With LAK on r2SCAN geometries, we obtain for Zn₂SnO₄ (P₄₁₂₂) with W at 3.1×10²¹ cm⁻³ on 12.5% of Zn sites (uncharged dopants in a regular array, each next to 6 oxygen atoms, r2SCAN lattice as before doping, point symmetry 2 at the dopant, SOC ignored) (remark: the same calculation in HSE06 missed its lab check) a rise of the absorption edge (undoped host with as many electrons in rigid bands) of 1.902 eV, an optical effective mass (undoped host with as many electrons in rigid bands) of 0.575 m_e and a unscreened plasma energy (undoped host with as many electrons in rigid bands) of 2.72 eV.
Calculations on cubic In₂O₃ (space group Ia-3) in which Mo replaces 1.56% of the In atoms (4.8×10²⁰ cm⁻³) (uncharged dopants in a regular array, each next to 6 oxygen atoms, r2SCAN lattice as before doping, point symmetry -3 at the dopant, SOC ignored) with LAK on r2SCAN geometries (remark: the same calculation in HSE06 missed its lab check; another form is close in energy, and other methods may prefer it; dopant states pin the Fermi level, so the carrier count is an estimate) yield a rise of the absorption edge (undoped host with as many electrons in rigid bands) of 0.401 eV, an optical effective mass (undoped host with as many electrons in rigid bands) of 0.273 m_e and a unscreened plasma energy (undoped host with as many electrons in rigid bands) of 0.836 eV.
Calculations on GaSb (F-43m) with a substitutional tellurium concentration of 1.1×10²¹ cm⁻³ (6.25% of the antimony sublattice) (neutral dopants in a periodic supercell, lattice constants fixed at the undoped r2SCAN+rVV10 values, without SOC) with HSE06 on r2SCAN geometries (remark: this method missed its lab check) yield a rise of the absorption edge (undoped host with as many electrons in rigid bands) of 0.681 eV, an optical effective mass (undoped host with as many electrons in rigid bands) of 0.203 m_e and a unscreened plasma energy (undoped host with as many electrons in rigid bands) of 2.73 eV.
Calculations on ZnSe (F-43m) with I on 6.25% of the Se sites (1.4×10²¹ cm⁻³) (periodic array of neutral dopants, at the undoped r2SCAN lattice, no spin-orbit coupling) with LAK on r2SCAN geometries (remark: the same calculation in HSE06 missed its lab check) yield a rise of the absorption edge (undoped host with as many electrons in rigid bands) of 1.385 eV, an optical effective mass (undoped host with as many electrons in rigid bands) of 0.412 m_e and a unscreened plasma energy (undoped host with as many electrons in rigid bands) of 2.14 eV.
Calculations on InSb (F-43m) at a substitutional Ge doping level of 9.0×10²⁰ cm⁻³ (In-site dopant fraction x = 6.25%) (neutral dopants in a periodic supercell, lattice constants fixed at the undoped r2SCAN+rVV10 values, without SOC) with r2SCAN meta-GGA (remark: the same calculation in HSE06 missed its lab check) yield a rise of the absorption edge (undoped host with as many electrons in rigid bands) of 1.156 eV, an optical effective mass (undoped host with as many electrons in rigid bands) of 0.205 m_e and a unscreened plasma energy (undoped host with as many electrons in rigid bands) of 2.46 eV.
With TASK on r2SCAN geometries, we obtain for rhombohedral InGaZnO₄ (R3m) with Br substituting for 2.78% of the O (1.4×10²¹ dopants per cm³) (Ga and Zn separated into different layers, periodic neutral dopants, 1Ga+3Zn neighbor site, undoped r2SCAN lattice parameters, site sym. m, w/o SOC) (remark: the same calculation in HSE06 missed its lab check) a rise of the absorption edge (undoped host with as many electrons in rigid bands) of 1.265 eV, an optical effective mass (undoped host with as many electrons in rigid bands) of 0.476 m_e and a unscreened plasma energy (undoped host with as many electrons in rigid bands) of 1.99 eV.